First-principles data

Ga4Te3Se in P3m1
functional: HSE06@PBE
calculated min. direct gap: 0.882 eV

BaCaSn2O6 in P4mm, same cell size and shape as BaCaTi2O6
functional: vdW-DF-cx
remark: doubtful
calculated min. direct gap: 2.468 eV

In5AlP6 in P-4m2, -1.2% uniaxial strain along [001]
functional: HSE06@PBE
calculated min. direct gap: 1.478 eV

Sn2GeSiO8 in R3m
functional: DFT-PBE
calculated min. direct gap: 2.217 eV